Simulation summary

hexagonal tantalum monophosphide [P63/mmc]; PET-OMAD-S (machine-learned potential); formation energy: -0.40 eV/atom
monoclinic Ge2SnSe2Te2 [C2/m]; r2SCAN+rVV10 (remark: doubtful: it includes the strain energy of another functional's geometry); formation energy: -0.06 eV/atom
tetragonal CoPt2Nb [P4/mmm]; PET-OMat-S (machine-learned potential); formation energy: -0.45 eV/atom
monoclinic FeAgBr2I2 [C2]; MACE-MPA-0 (machine-learned potential) (remark: doubtful: it relaxed to a cell whose proportions differ from the given one's by over 8%); formation energy: -0.52 eV/atom